Os$_{3}$Mo (space group P6$_{3}$/mmc)
functional: r2SCAN
formation enthalpy: -0.1 eV per atom

Cu$_{2}$Mn$_{2}$Li$_{3}$P$_{3}$ (space group I4mm)
functional: r2SCAN
maximum altermagnetic splitting ΔE$_{max}$: 0.45 eV
average AM spin splitting: 0.124 eV
energy of the lowest non-altermagnetic order relative to the lowest altermagnetic order: 2.3 meV per magnetic atom

KLiPt3 (space group P-6m2)
functional: PBE
crystallographic density D$_{x}$: 9.85 g cm⁻³
energy above the lowest-energy combination of other phases: 236 meV/atom
E$_{coh}$: 3.94 eV per atom
DOS(E$_{F}$): 0.89 per eV per atom

FePdF5 (space group P-1), start: r²SCAN
functional: G0W0@r²SCAN
G0W0 quasiparticle band gap (r2SCAN starting point): 3.77 eV
G0W0/r2SCAN lowest spin-allowed direct bandgap: 4.09 eV
CBM spin splitting (G0W0, r²SCAN starting point): 0.28 eV
energy separation between the spin-up and spin-down valence band maxima in single-shot GW starting from r2SCAN: 0.37 eV

BiLaK$_{2}$Se$_{4}$ (space group P2/m)
functional: HSE06+D3
calculated E$_{g}$^dir: 2.61 eV
crystallographic density D$_{x}$: 5.20 g cm⁻³

Ta2WRuOs4B2 (space group P4/mbm)
functional: PBE
formation enthalpy: -0.3 eV per atom

VSiF$_{6}$ (space group P$\bar{3}$1c)
functional: r²SCAN+U
highest magnetic moment on any atom: 2.32 Bohr magnetons
spontaneous magnetization: 0.00 T
E(lowest non-FM order) − E(FM): -1 meV per magnetic atom

Fe$_{3}$NiLi$_{2}$F$_{12}$ (space group P2)
functional: HSE06
formation enthalpy: -2.7 eV per atom

TiNa$_{2}$Br$_{6}$ (space group R$\bar{3}$)
functional: r²SCAN+rVV10
crystallographic density D$_{x}$: 3.76 g cm⁻³
energy above the lowest-energy combination of other phases: 16 meV/atom
E$_{coh}$: 3.30 eV per atom

CaB2S4 (space group I-4), start: r²SCAN
functional: GW (G0W0@r²SCAN)
calculated band gap: 5.1 eV

Rb$_{3}$I$_{2}$ (space group R$\bar{3}$m)
functional: optB86b-vdW
average volume per atom: 58 Å^3/atom

HgKAs (space group P6$_{3}$/mmc)
functional: the RPA on formation and cohesion (on PBEsol's orbitals)
remark: from grey As
E$_{f}$ (RPA): -0.39 eV per atom